Computed values

| formula | space group | case | functional | remark | ⁸⁹Y isotropic hyperfine coupling constant [MHz] | anisotropic ⁸⁹Y hyperfine parameter b (A∥ = a + 2b) [MHz] |
|---|---|---|---|---|---|---|
| cubic Y2O3 | Ia-3 | F on O's site next to N on O's site, charge -1, spin 1/2, about C1 symmetry, nucleus: Y with 6 O at 2.28 to 2.34 Å, 3.84 Å from the atom with the most spin | DD-PBE0 on HSE06 geometries | hardly checked against measurements for such a metal; this charge is never the stable one; the orbital term is left out, and may be large; the isotropic part lacks core polarization | -26.6 | -1.42 |